Calculated properties

F_C-Mg_Si in 4H-SiC (4H polytype, charge 0, spin 1/2, on the hexagonal site of C and the quasi-cubic site of Si, about C1 symmetry, nucleus: Si with 3 C at 1.85 to 1.86 Å, with the most spin) was studied in hybrid DFT (HSE06) (remark: this charge is never the stable one; the isotropic part lacks core polarization), where its Fermi-contact hyperfine coupling a for silicon-29 equals -315 MHz and its silicon-29 dipolar hyperfine coupling constant (A∥ − A_iso)/2 equals -61.1 MHz.